## Mg$_4$NiS$_5$ (P-3m1, trigonal)
r²SCAN results
theoretical band gap: 1.4 eV

## calcium ferrite (Cmc2$_1$, orthorhombic)
HSE results
theoretical band gap: 4.4 eV
observed: CaFe2O4 (Pnma): band gap = 1.9 eV (p-type)

## TiTaO$_4$ (C2/m, monoclinic)
r2SCAN+U results
theoretical band gap: 0.5 eV

## Cu$_3$MgMn$_4$O$_{12}$ (Im-3, cubic)
GGA-PBE results
theoretical band gap: 0.1 eV